First-principles data

Formula & Case & Method & Shortest C–Ru bond length between adsorbate and surface [Å] & Shortest H–Ru bond length between adsorbate and surface [Å] & C–H bond length in the adsorbate [Å] & r_max(C–C), adsorbate-internal bonds [Å] \\
\hline
Hdmpd adsorbed on Ru(10-11) & Hdmpd: 2,4-dimethyl-1,3-pentadiene & rev-vdW-DF2 & 2.18 & 1.98 & 1.15 & 1.52 \\